amorphous In-Zn mixed oxide with a molar In-to-Zn ratio of 1:3, Zn atom (neighbours O at 1.93, 1.94 and 1.96 Å; H at 1.68 Å; nearest metal Zn at 2.70 Å; 1.68 Å from the defect) at interstitial H (charge -1; as H on metal; nearest metals Zn at 1.7 Å, In at 1.9 Å, Zn at 2.2 Å, In at 2.5 Å and Zn at 2.9 Å)
functional: r²SCAN
remark: such values missed their lab check; a learned potential made the glass; usually not the lowest form at this charge; the sign means little, as η is near 1
⁶⁷Zn quadrupolar coupling constant C_Q: 18.9 MHz
η_Q: 0.91

zinc-blende GaP (F-43m, no. 216), V_P–H_i, charge 0, atom: Ga with 1 H at 1.90 Å and 3 P at 2.32 to 2.41 Å, 1.9 Å from the defect
functional: r²SCAN
remark: the vacancy's electrons may be shared out unevenly
ground-state Bader charge of Ga: 0.81 e
Bader charge difference Δq of Ga (defective minus pristine crystal): 0.01 e

AlH3(N(CH3)3) adsorbed on Al/Ni-terminated NiAl(110) precovered with 0.6 iPr-amd per nm², 1.64 nm² cell, iPr-amd: N,N'-diisopropylacetamidinate
functional: r²SCAN+rVV10//rev-vdW-DF2
remark: the same calculation in rev-vdW-DF2 missed its lab check on clean surfaces; the clean surface's cell may differ in width
adsorption energy relative to that on the clean surface (positive = destabilized): 0.08 eV

amorphous Ta3N5, reaction Ta-N + CH3OH → Ta-OCH3 + H-N of one molecule with one Ta-N bond, at one 2.2 Å bond picked as typical, with the attacked Ta bonded to 6 N, and the leaving N to 4 Ta at angles of 97°, 112° and 122° to the bond
functional: r²SCAN+rVV10
remark: a learned potential made the glass; other bonds change too; the molecule splits at another bond first
ΔE_ZPE for the reaction (starting from the free gas and the empty glass): 0.14 eV

TaCp2 adsorbed on N-terminated ε-TaN(10-11)
functional: RPBE//rev-vdW-DF2
remark: the same calculation in rev-vdW-DF2 missed its lab check
formation energy referenced to solid Ta and gas-phase CH4 and H2: 11.27 eV

N2H4(a) → NH2NH(a) + H(a) on Ru(0001) precovered with 2.9 trimethylenemethane/nm², 1.02 nm² cell, tmm: trimethylenemethane
functional: RPBE//rev-vdW-DF2
remark: any barrier to entering the layer is left out
apparent activation barrier, referenced to the gas-phase reactant: 1.58 eV

Mg segregated to the Σ11 (332)[1-10] symmetric tilt GB in face-centred cubic Cu, 0.83 solute atoms per nm²
functional: GGA-PBEsol
remark: the same calculation in r2SCAN missed its lab check
solute segregation energy from its most stable site in bulk Cu to the most favourable segregation site (negative for exothermic segregation): -0.51 eV

H2 on NH-precovered Mo(110) (12.5 NH/nm²), 1.12 nm² cell
functional: rev-vdW-DF2
remark: this method missed its lab check on clean surfaces
binding energy to the surface (negative if bound): -0.10 eV

O diffusion along the coincidence interface of Cu(111) with O-terminated α-quartz SiO2(0001), matched at 4:1 surface cells, rotated by 0°, SiO2 strained by 2.8% and 2.8%
functional: r²SCAN
remark: this method missed its lab check; an idealized interface
ΔE_seg (reference: most stable solute site in bulk Cu, negative = segregation favored): -1.20 eV

interstitial hydrogen in amorphous indium tin zinc oxide (In:Sn:Zn = 3:1:2), charge -1, as a hydroxyl whose O is bonded to In at 2.17 Å, In at 2.22 Å, with the next O 1.53 Å from H
functional: r²SCAN
remark: a learned potential made the glass; this method's wavenumbers just missed their lab check
harmonic O-H stretching frequency: 2799 cm-1

amorphous In-Zn mixed oxide with a molar In-to-Zn ratio of 1:2, Zn atom (neighbours O at 1.92, 1.94, 1.98 and 2.00 Å; nearest metal Zn at 2.88 Å; 2.71 Å from the defect) at interstitial H (charge +1; as a hydroxyl; nearest metals Zn at 2.3 Å, Zn at 2.5 Å, Zn at 2.5 Å, In at 2.6 Å and Zn at 2.7 Å)
functional: LAK on r²SCAN geometries
remark: such values missed their lab check; a learned potential made the glass
⁶⁷Zn quadrupolar coupling constant C_Q: 21.6 MHz
η_Q: 0.75

a bilayer of GaSe-type Ga2SSe (S-Ga-Ga-Se from the bottom) on GaS in AbbA BccB stacking, sites lettered from the bottom, anions in capitals, strained to a common lattice
functional: rev-vdW-DF2
remark: not checked against measurements; sensitive to the choice of valence shells
vdW gap d_vdW (atomic plane to atomic plane): 3.110 Å

gaseous W(NH2)3, name: triamidotungsten
functional: G0W0@ωB97X-D3(BJ)//ωB97X-D3(BJ)
remark: not checked against measurements
vertical ionization energy from occupied level 7 (counted from the HOMO, degenerate levels as one): 14.0 eV
vertical ionization energy from occupied level 8 (counted from the HOMO, degenerate levels as one): 15.9 eV
vertical ionization energy from occupied level 9 (counted from the HOMO, degenerate levels as one): 25.5 eV

gaseous NbF5(SMe2)⁻, doublet, anion of: (dimethyl sulfide)pentafluoroniobium
functional: ωB97X-D3(BJ)
distance from the Nb centre to the nearest ligand F atom: 1.922 Å
longest center-to-ligand Nb–F distance: 2.015 Å
r(Nb-S): 2.729 Å
smallest ∠(F–Nb–F): 89 degrees
θ_max(F–Nb–F): 177 degrees
smallest F–Nb–S bond angle: 78 degrees

(100) surface of Si0.5Ge0.5 in the 2×1 reconstruction with one F at each end of every dimer, etch step (*Ge)(*Si)GeF2 + F2(g) → (*Ge)GeF3 + *SiF (F2 breaking the Ge-Si back bond; once the site has reacted with 1 F2), at the Ge that starts bonded to F at 1.72, F at 1.78, Si at 2.40 and Ge at 2.43 Å, whose 2.40 Å bond breaks, 1.22 nm² cell
functional: r²SCAN+rVV10
remark: not checked against measurements; one random arrangement of the alloy
ΔE_rxn (separated reactants → product, best site found): -6.83 eV

HfO4Zr (Pc, no. 7), C_O, on the O site with 2 Hf + 2 Zr neighbours at a mean 2.19 Å, net spin 0 μB at charge +2 and 1 μB at charge +1, in a metastable form at charge +1
functional: DD-r²SCAN
remark: it has rearranged away from the named sites; one charge is never the lowest (negative U); such values missed their lab check
structural relaxation energy of the q = +2 state from the atomic positions of the q = +1 state: 1.13 eV
mean number of phonons emitted (Huang–Rhys factor) on relaxing in charge state +2 from the charge +1 geometry: 37
ħω_eff, charge state q = +2, along the +2/+1 configuration coordinate: 25 meV
structural relaxation energy of the q = +1 state from the atomic positions of the q = +2 state: 1.06 eV
mean number of phonons emitted (Huang–Rhys factor) on relaxing in charge state +1 from the charge +2 geometry: 33
ħω_eff, charge state q = +1, along the +2/+1 configuration coordinate: 26 meV

amorphous Ga-Zn mixed oxide with a molar Ga-to-Zn ratio of 1:2, Ga atom (bonded to 4 O; 3.81 Å from the defect) at an O vacancy holding one H (charge -1; as H on metal; the missing O was bonded to 1 Ga and 3 Zn; nearest metals Zn at 1.8 Å, Zn at 1.9 Å, Ga at 2.3 Å, Zn at 2.4 Å and Zn at 3.3 Å)
functional: LAK on r²SCAN geometries
remark: such values missed their lab check; a learned potential made the glass; metals trap two of the electrons, and in HSE06 such forms are almost never as stable as charge +1; includes a lasting rearrangement of the glass; the sign means little, as η is near 1
⁷¹Ga QCC (C_Q): -11.0 MHz

beta-CSi, I_C, charge +1, no free-carrier scattering, 1e20 defects/cm³
functional: HSE06 (partly with r²SCAN force constants) + T-matrix and Boltzmann transport
remark: the same calculation in r2SCAN missed its lab check on dopants that give free carriers; the defect's scattering is probably a little low; may not be converged in the phonon mesh; from a small supercell, whose images affect the defect strongly
κ_L (300 K, defect IFC perturbation only): 270 W/(m·K)

gas-phase dissociative electron attachment e⁻ + La(OH)(OiPr)2 → La(OiPr)2 + OH⁻
functional: PBE0-D3(BJ)//ωB97X-D3(BJ)
remark: not checked against measurements
thermochemical threshold E_th(0 K): 3.35 eV

a-InGaZnO4 (6.9 OH/nm²), band of the symmetric Si-O stretch of O bonded to Ga and Si (mixed with the Ga-O stretch of O bonded to Ga and Si; one mode per cell) at the reacting site after the step O-H* + O-SiH2(NHtBu)* → (O)2SiH2* + tBuNH2 (earlier: SiH2(NHtBu)2 binds at O-H and loses NHtBu as tBuNH2), 1.2 nm² cell
functional: rev-vdW-DF2
remark: not checked against measurements; one small patch, and a learned potential made the glass; the product may have lower forms
absolute IR intensity A per cell (E-field perpendicular to the surface): 95 km/mol

clean TiN(100) surface, etch step *NH2 + *NH → *N + NH3(g) (NH3 forming from NH2 and a neighbouring NH; once the site has reacted with 3 HF), 1.16 nm² cell
functional: r²SCAN+rVV10
remark: not checked against measurements; other bonds change too; the initial surface may have a lower form; the reference surface relaxed to a lower form
reaction energy to the separated products, at the best site found: 0.63 eV

rutile (O2Ti), Rh_Ti, charge 0, spin 1/2, about C2h symmetry, nucleus: O with 2 Ti at 1.93 to 1.98 Å and 1 Rh at 1.98 Å, 1.98 Å from the atom with the most spin, mean of 2 alike
functional: HSE
isotropic hyperfine parameter a for ¹⁷O: -3.87 MHz
anisotropic ¹⁷O hyperfine coupling constant b (A∥ = a + 2b): -8.38 MHz
nuclear quadrupole coupling constant of ¹⁷O: -5.01 MHz
quadrupolar asymmetry parameter η_Q: 0.38
Voronoi spin population of the atom: 0.042 electrons
integrated s spin density inside the atomic PAW sphere: 0.001 electrons

amorphous In-Ga mixed oxide with a molar In-to-Ga ratio of 1:1, O atom (bonded to 4 In and 1 Ga; 3.23 Å from the defect) at an O vacancy holding one H (charge -1; as H on metal; the missing O was bonded to 1 In and 2 Ga; nearest metals Ga at 1.6 Å, Ga at 1.6 Å, In at 2.3 Å, In at 3.4 Å and Ga at 3.6 Å)
functional: r²SCAN
remark: not checked against measurements; a learned potential made the glass; metals trap two of the electrons, and in HSE06 such forms are almost never as stable as charge +1; without the cell's charged background, about 0.2 eV higher per unit of positive charge; with the core hole its sign may differ
initial-state O 1s core-level binding energy shift relative to the O average in the defect-free film: -0.37 eV
initial-state chemical shift of the O 1s XPS binding energy from the same atom's defect-free value: -0.04 eV

Ag substituting for Ru in amorphous Ru50Zr50, mean over sites
functional: RPBE on r²SCAN geometries
remark: not checked against measurements; a learned potential made the glass; sites were chosen for an easy hop of the host's atom
vacancy binding energy, E_b, with a neighbouring Ru vacancy (positive if attractive): 0.03 eV
hopping barrier to a neighbouring vacant Ru site: 0.64 eV

CH2CC adsorbed on the Al/Cu-terminated (001) surface of η2-CuAl, indexed with b < c < a
functional: RPBE//rev-vdW-DF2
remark: the same calculation in rev-vdW-DF2 missed its lab check
formation energy relative to CH4(g) and H2(g): 5.06 eV

bare NiO(100), top Ni atom (originally bonded to 5 O) carrying 2 Cl and 1 CO (the surface has 2 H on its O atoms), 1.38 nm² cell
functional: r²SCAN+rVV10
remark: a state may be metastable
QTAIM charge of the Ni atom: 0.99 e
total Bader charge of the ligands: -1.36 e
outward shift of the Ni atom: 2.02 Å
shortest surface bond of the Ni atom: 1.95 Å
remaining surface coordination of the Ni atom, ligands excluded: 1

the gas-phase protolysis HfF4 + CH3C(O)OH → Hf(CH3C(O)O)F3 + HF
functional: transition-state theory with Eckart tunneling on ωB97M-V//ωB97X-D3(BJ)
remark: this method missed its lab check on rates; overstated, as the saddle lies below the reactants
log10 k at 100 °C (high-pressure limit, k in cm³ molecule⁻¹ s⁻¹): -10.7
log10 k at 200 °C (high-pressure limit, k in cm³ molecule⁻¹ s⁻¹): -11.5
log10 k at 300 °C (high-pressure limit, k in cm³ molecule⁻¹ s⁻¹): -12.0
log10 k at 400 °C (high-pressure limit, k in cm³ molecule⁻¹ s⁻¹): -12.3

ZrO2 (polar orthorhombic, No. 29) doped with Ge and Sn on 3.12% and 3.12% of the cation sites respectively, stress-free, one quasi-random Zr30GeSnO64 cell, uniform polarization reversal through the tetragonal structure
functional: r²SCAN+rVV10
remark: this method missed its lab check; real films switch at far lower fields
E_c (intrinsic, max. path slope, forward): 8.0 MV/cm
intrinsic switching field from the maximum slope of the energy path, backward: 8.0 MV/cm

amorphous In-Ga-Zn oxide (In:Ga:Zn = 10:1:1), O atom (of a hydroxyl; neighbours In at 2.15 Å (which has 5 O), In at 2.16 Å (5 O), In at 2.33 Å (6 O); H at 0.968 Å; 0.97 Å from the defect) at interstitial H (charge +1; as a hydroxyl; nearest metals In at 2.7 Å, In at 2.7 Å, In at 2.9 Å, Zn at 3.1 Å and In at 3.1 Å), 1 eV broadening, energy scale calibrated to ZnO's measured peak
functional: r²SCAN with a full core hole
remark: not checked against measurements; a learned potential made the glass
O K-edge absorption cross section at the 1st of 3 peaks: 1.67 Mb
X-ray absorption cross-section σ at the 2nd of 3 O K-edge peaks: 0.75 Mb
σ_abs at the 3rd of 3 O K-edge peaks: 0.74 Mb

amorphous In2O3, O atom (bonded to 4 In; 3.14 Å from the defect) at an O vacancy holding two H (charge 0; as two H on metals; the missing O was bonded to 4 In; nearest metals In at 2.1 Å, In at 2.2 Å, In at 2.4 Å, In at 2.9 Å and In at 3.9 Å)
functional: LAK on r²SCAN geometries
remark: such values missed their lab check; a learned potential made the glass
¹⁷O quadrupolar coupling constant C_Q: 2.97 MHz

self-supporting (101)-cut sheet of tetragonal anatase (I41/amd) TiO2 made up of 6 layers of cations, 2×1 cell, bare, doped with 1 Al for Ti and 1 F for O per 39 Å² cell, dopants in the outermost cation layer
functional: LDA on r²SCAN+rVV10 geometries
remark: not checked against measurements
solution energy (taking up corundum and HF and giving off rutile TiO2 and H2O): -0.525 eV per Al
vacuum-level step change ΔΔE_vac (doped minus undoped, dopant side minus opposite side): 0.07 eV

wurtzite AlN (P63mc), Ti on Al's site next to Zr on Al's site, charge 0, spin 1, about Cs symmetry, nucleus: Al with 4 N at 1.83 to 1.90 Å, 3.23 Å from the atom with the most spin, mean of 2 alike
functional: HSE
remark: the ground state is unsure
²⁷Al quadrupolar coupling constant: 3.51 MHz
quadrupolar asymmetry parameter η_Q: 0.48
Voronoi spin population of the atom: 0.014 electrons
integrated s spin density inside the atomic PAW sphere: 0.003 electrons
p-orbital spin population in the atom's PAW sphere: 0.005 electrons
atomic d spin population ρ_d (PAW sphere): 0.002 electrons